[PBEsol] Y2Sc2AlN5 [Immm]: Debye temperature derived from elastic moduli = 717.0 K
[HSE06] Cs2SrCl4 [I4/mmm]: Debye temperature derived from elastic moduli = 154.9 K